Computed values

A Si atom (in H8NSi3; bonded to 2 H and N, and to Cl of the surface) of reacted trisilylamine (split into ClH8NSi3 (with Cl from the slab, with no bond to the surface) and H (on Ge)) on chlorine-passivated Si0.5Ge0.5(100)-2×1 surface (one Cl on each dimer atom) (adsorption density 0.82 nm⁻²) was studied in HSE06 ΔSCF on r2SCAN+rVV10 geometries (remark: not checked against measurements; one random arrangement of the alloy; other products may be lower), where its ΔBE(Si 2p3/2) vs. Si bonded to 3 H and N in SiH3(NSi2H6)(g) equals 0.07 eV. Sc at the bcc Mo Σ19 (116)[1-10] symmetric tilt boundary (solute concentration at the boundary of 1 atom/0.61 nm²) was studied in RPBE (remark: only its sign in r2SCAN was checked against measurements), where its effect of solute on work of separation, per solute atom, Rice-Wang (positive = cohesion-enhancing, negative = embrittling), without solute rearrangement to other surface sites equals 0.45 eV. the reaction Cu(hfac)2* → Cu(hfac)* + hfac* on Al-terminated θ-CuAl2(001) precovered with 10.9 H per nm² (1.83 nm² cell, hfac: hexafluoroacetylacetonate) was studied in harmonic transition-state theory on r2SCAN+rVV10//rev-vdW-DF2 (remark: the same calculation in rev-vdW-DF2 missed its lab check on clean surfaces' barriers; the surface itself rearranges; the layer rearranges into a higher form than its reference, and a lower one may exist; it may split as it lands; the saddle has no imaginary mode on a rigid slab; may be too fast, as any rise to the separated fragments isn't counted), where its log10 of the forward rate constant in s⁻¹ at 200 °C equals 11.4, its log10 of the forward rate constant in s⁻¹ at 300 °C equals 11.6 and its log10 of the forward rate constant in s⁻¹ at 400 °C equals 11.7. A Zn atom (bonded to 5 O; to 6 O without the defect; 2.65 Å from the defect) at an O vacancy (charge +2; the missing O was bonded to 2 Ga and 1 Zn; nearest metals Ga at 2.5 Å, Zn at 2.7 Å, Ga at 2.7 Å, Ga at 2.9 Å and Ga at 3.1 Å) in amorphous 1:2:1 indium-gallium-zinc oxide was studied in r²SCAN (remark: such values missed their lab check; a learned potential made the glass), where its ⁶⁷Zn C_Q equals -19.2 MHz and its electric-field-gradient (EFG) asymmetry η equals 0.49.